DFT-LDA gives Sn3CuO4 (I4mm) a net magnetic moment μ of 0.00 μB/atom.
RPBE gives IrCo3 (Pmm2) a net magnetic moment μ of 1.28 μB/atom.
DFT (PBEsol) gives half-Heusler NiDySb a net magnetic moment μ of 1.65 μB/atom.
DFT (PBE) gives the L10 FeNi (110) surface (8.7 Å slab) a net magnetic moment μ of 1.72 μB/atom.